First-principles data

With DFT (r2SCAN), we obtain for Mg on the Cu site (Mg_Cu) in copper(I) hexafluoroantimonate (CuSbF6) (space group P-31c, no. 163) (1 in 6) a lattice constant a of 5.150 Å, a cell parameter along the c axis of 9.694 Å, a ⟨d_NN⟩ (dopant site, 6-fold coordination) of 2.014 Å and a volume change per atom of -0.901 %. With DFT (PBEsol), we obtain for Mn substituting for Ti in TiNi2ZnAl4 (space group C2/m) (1 in 4) a lattice constant a of 5.509 Å, a unit cell dimension b of 5.510 Å, a cell parameter along the c axis of 7.511 Å, a ⟨d_NN⟩ (dopant site, 12-fold coordination) of 2.736 Å and a volume change per atom of -1.409 %. Calculations on Zr8NO3 (space group C2/m, no. 12) with DFT (r2SCAN) yield a lattice constant a of 10.38 Å, a unit cell dimension b of 6.573 Å and a cell parameter along the c axis of 7.700 Å. With DFT (r2SCAN), we obtain for NiCu3O6 (space group Cmmm, no. 65) a lattice constant a of 7.140 Å, a unit cell dimension b of 9.493 Å and a cell parameter along the c axis of 2.875 Å. Calculations on Ga substituting for Si (site 5 of 5) in SnSi4 (space group I-4m2) (1 in 40) with DFT (r2SCAN) yield a lattice constant a of 4.001 Å, a cell parameter along the c axis of 28.53 Å, a ⟨d_NN⟩ (dopant site, 4-fold coordination) of 2.422 Å and a volume change per atom of 0.248 %. Calculations on In on the Al site (In_Al) in Mg2RhAl4Ge2 (space group C2/m, no. 12) (1 in 16) with DFT (PBEsol) yield a lattice constant a of 5.759 Å, a unit cell dimension b of 5.749 Å, a cell parameter along the c axis of 10.21 Å, a ⟨d_NN⟩ (dopant site, 11-fold coordination) of 2.880 Å and a volume change per atom of 1.359 %. Calculations on AgZnPO4 (space group I-4) with hybrid DFT (HSE06) yield a lattice constant a of 5.157 Å, a cell parameter along the c axis of 7.609 Å, a volumetric mass density of 4.401 g cm⁻³, a ⟨d_NN⟩ of 1.723 Å and a minimum interatomic distance of 1.540 Å. Calculations on HfRhPdSn (space group F-43m, no. 216) with DFT (r2SCAN) yield a lattice constant a of 6.508 Å. With DFT (r2SCAN), we obtain for Ti substituting for V (4-fold site) in K3V5O14 (space group P31m) (1 in 10) a lattice constant a of 8.682 Å, a cell parameter along the c axis of 5.097 Å, a ⟨d_NN⟩ (dopant site, 4-fold coordination) of 1.816 Å and a volume change per atom of 1.524 %. With DFT (PBEsol), we obtain for Ba2Pd4SbBi3 (space group C222, no. 21) a lattice constant a of 6.832 Å, a unit cell dimension b of 6.852 Å and a cell parameter along the c axis of 10.77 Å. With DFT (PBEsol), we obtain for a (100) slab of Ca2MgPt2 (about 9 Å thick) a lattice constant a of 5.771 Å, a unit cell dimension b of 8.675 Å, a ⟨d_NN⟩ of 2.700 Å and a thickness between the outermost atoms of 6.630 Å. Calculations on S substituting for Cl in LiAg3Cl4 (space group I-42m) (25% S) with DFT (PBEsol) yield a lattice constant a of 5.578 Å, a cell parameter along the c axis of 11.41 Å, a ⟨d_NN⟩ (dopant site, 4-fold coordination) of 2.364 Å and a volume change per atom of -7.813 %. Calculations on Si on the Sb site (Si_Sb) (site 2 of 2) in ordered AlAs0.4Sb0.6 (space group Cm, no. 8) (1 in 9) with DFT (r2SCAN) yield a lattice constant a of 7.251 Å, a unit cell dimension b of 21.09 Å, a cell parameter along the c axis of 4.184 Å, a ⟨d_NN⟩ (dopant site, 4-fold coordination) of 2.445 Å and a volume change per atom of -1.679 %. With DFT (r2SCAN), we obtain for Pd6ZnBi (space group P4/mmm) a lattice constant a of 4.008 Å and a cell parameter along the c axis of 7.895 Å. With r²SCAN+D3(BJ), we obtain for P on the S site (P_S) (next to 3 Ta) in Ta2Sn3S2Se8 (space group P3m1, no. 156) (1 in 6) a lattice constant a of 3.671 Å, a cell parameter along the c axis of 30.88 Å, a ⟨d_NN⟩ (dopant site, 3-fold coordination) of 2.446 Å and a volume change per atom of 0.177 %. With hybrid DFT (HSE06), we obtain for Ca on the Mg site (Ca_Mg) (site 1 of 2) in CsMgH3 (space group R-3m, no. 166) (8.33% Ca) a lattice constant a of 6.239 Å, a cell parameter along the c axis of 22.70 Å, a ⟨d_NN⟩ (dopant site, 6-fold coordination) of 2.208 Å and a volume change per atom of 2.410 %. Calculations on Mg substituting for Zn (site 1 of 2) in SrZn3 (space group Pmmn) (16.7% Mg) with DFT (r2SCAN) yield a lattice constant a of 4.381 Å, a unit cell dimension b of 7.097 Å, a cell parameter along the c axis of 6.107 Å, a ⟨d_NN⟩ (dopant site, 6-fold coordination) of 2.738 Å and a volume change per atom of 6.459 %. With DFT (r2SCAN), we obtain for Pt on the Pd site (Pt_Pd) in Sc3Pd2Zn7 (space group C2/m, no. 12) (1 in 6) a lattice constant a of 8.952 Å, a unit cell dimension b of 5.166 Å, a cell parameter along the c axis of 8.957 Å, a ⟨d_NN⟩ (dopant site, 6-fold coordination) of 2.605 Å and a volume change per atom of 0.093 %. With DFT (r2SCAN), we obtain for Si substituting for Ti in delta′-Ti2N (space group I41/amd) (12.5% Si) a lattice constant a of 4.114 Å, a cell parameter along the c axis of 8.560 Å, a ⟨d_NN⟩ (dopant site, 3-fold coordination) of 2.018 Å and a volume change per atom of -3.997 %. Calculations on parkerite-type Ni3Bi2Se2 with DFT (r2SCAN) yield a lattice constant a of 11.23 Å, a unit cell dimension b of 8.195 Å and a cell parameter along the c axis of 8.096 Å. Calculations on YAu2Ga2 (space group I4/mmm) with DFT (r2SCAN) yield a lattice constant a of 4.025 Å, a cell parameter along the c axis of 12.16 Å, a volumetric mass density of 10.49 g cm⁻³, a ⟨d_NN⟩ of 2.731 Å and a minimum interatomic distance of 2.626 Å. Calculations on Cd substituting for Zn in Mn4ZnN3 (space group P63/mmc) (16.7% Cd) with DFT (r2SCAN) yield a lattice constant a of 2.948 Å, a cell parameter along the c axis of 22.93 Å, a ⟨d_NN⟩ (dopant site, 12-fold coordination) of 2.872 Å and a volume change per atom of 1.101 %. Calculations on Zn on the Ge site (Zn_Ge) (6-fold site) in Ta10Ge7 (space group P-31m, no. 162) (1 in 14) with DFT (r2SCAN) yield a lattice constant a of 7.738 Å, a cell parameter along the c axis of 5.392 Å, a ⟨d_NN⟩ (dopant site, 6-fold coordination) of 2.527 Å and a volume change per atom of -0.284 %. With DFT (r2SCAN), we obtain for Sc3RuGa2Al3 (space group P-62m, no. 189) a lattice constant a of 6.632 Å, a cell parameter along the c axis of 4.154 Å, a volumetric mass density of 4.790 g cm⁻³, a ⟨d_NN⟩ of 2.657 Å and an average distance d_avg from Al to the 6 nearest atoms of 2.632 Å. Calculations on N on the O site (N_O) (3-fold site) in ordered In0.5Ga0.5MnO3 (space group R3, no. 146) (1 in 24) with DFT (r2SCAN) yield a lattice constant a of 5.113 Å, a cell parameter along the c axis of 13.97 Å, a ⟨d_NN⟩ (dopant site, 3-fold coordination) of 1.949 Å and a volume change per atom of -0.601 %. With DFT (PBEsol), we obtain for a (010) film of Sc2ZrNiAu2Al3 (about 12 Å thick ({10-10} on the underlying hexagonal axes)) a lattice constant a of 3.495 Å, a unit cell dimension b of 7.110 Å, a ⟨d_NN⟩ of 2.628 Å and a thickness between the outermost atoms of 10.95 Å. With DFT (r2SCAN), we obtain for Ni on the Cu site (Ni_Cu) in ZrRh2Cu (space group Fm-3m, no. 225) (1 in 8) a lattice constant a of 6.215 Å, a ⟨d_NN⟩ (dopant site, 8-fold coordination) of 2.662 Å and a volume change per atom of -0.071 %. With DFT (r2SCAN), we obtain for Ga5Al3As2Sb6 (space group Pm) a lattice constant a of 7.353 Å, a unit cell dimension b of 4.260 Å and a cell parameter along the c axis of 14.02 Å. With DFT (r2SCAN), we obtain for Pb on the Ir site (Pb_Ir) in Mo3Ir (space group Pm-3n, no. 223) (1 in 8) a lattice constant a of 4.991 Å, a ⟨d_NN⟩ (dopant site, 12-fold coordination) of 2.854 Å and a volume change per atom of 1.460 %. Calculations on Ta2Ru (space group I4/mmm, no. 139) with DFT (r2SCAN) yield a lattice constant a of 3.181 Å, a cell parameter along the c axis of 9.761 Å, a volumetric mass density of 15.56 g cm⁻³, a ⟨d_NN⟩ of 2.755 Å and a minimum interatomic distance of 2.755 Å. Calculations on LaPdCuZn (space group R3m, no. 160) with DFT (r2SCAN) yield a lattice constant a of 4.355 Å and a cell parameter along the c axis of 14.65 Å. Calculations on Pb on the Al site (Pb_Al) (8-fold site) in RhCo2NiAl4 (space group R-3m, no. 166) (6.25% Pb) with DFT (r2SCAN) yield a lattice constant a of 4.131 Å, a cell parameter along the c axis of 20.26 Å, a ⟨d_NN⟩ (dopant site, 8-fold coordination) of 2.611 Å and a volume change per atom of 3.098 %.